{"formula": "HfCl₂", "sg": "Fmm2, orthorhombic", "case": "constrained to the TiCl₂ lattice", "xc": "AK13", "calculated smallest valence-to-conduction band gap at the same k-point [eV]": 2.022}
{"formula": "PdPtSi", "sg": "F4̄3m, cubic", "xc": "WC", "calculated energy band gap [eV]": 0.0}